First-principles data

rubidium bismuth fluoride RbBiF6 (space group #225) by r2SCAN meta-GGA => optical dielectric constant calculated with r2SCAN 1.69
calcium beryllium oxide CaBeO2 (space group #33) by r2SCAN meta-GGA => optical dielectric constant calculated with r2SCAN 3.24
CsLiAu2 (space group Pmmn) by r2SCAN meta-GGA => optical dielectric constant calculated with r2SCAN 7.17
lutetium bismuth fluoride LuBiF6 (space group #11) by r2SCAN meta-GGA => optical dielectric constant calculated with r2SCAN 2.96
α-ClCs by r2SCAN meta-GGA => optical dielectric constant calculated with r2SCAN 2.77 [measured: electronic permittivity 2.6 (table mostly at 300 K)]
sodium aluminum arsenide Na3AlAs2 (space group #72) by r2SCAN meta-GGA => optical dielectric constant calculated with r2SCAN 6.47
lanthanum sulfide La2S3 (space group #62) by r2SCAN meta-GGA => optical dielectric constant calculated with r2SCAN 6.90 [measured: La2S3 (γ, Th3P4-defect structure, I-43d): electronic permittivity 7]
RbF·H2O (space group Pnma) by r2SCAN meta-GGA => optical dielectric constant calculated with r2SCAN 2.04
AlBe2FO7Si2 (space group #149) by r2SCAN meta-GGA => optical dielectric constant calculated with r2SCAN 2.67
BaBeP2O7 (space group C2) by r2SCAN meta-GGA => optical dielectric constant calculated with r2SCAN 2.69
CsAuO2 (space group Cmcm) by r2SCAN meta-GGA => optical dielectric constant calculated with r2SCAN 3.46
ZrO2 (space group P42/nmc) by r2SCAN meta-GGA => optical dielectric constant calculated with r2SCAN 5.07 [measured: electronic permittivity 4.9 (tetragonal, average over directions)]
rubidium bismuth fluoride Rb3BiF6 (space group #148) by r2SCAN meta-GGA => optical dielectric constant calculated with r2SCAN 2.05
strontium calcium bromide Sr2CaBr6 (space group #58) by r2SCAN meta-GGA => optical dielectric constant calculated with r2SCAN 2.92
Lu2WO6 (space group P2/c) by r2SCAN meta-GGA => optical dielectric constant calculated with r2SCAN 4.62
BrCl4Rb2Sb (space group #8) by r2SCAN meta-GGA => optical dielectric constant calculated with r2SCAN 3.00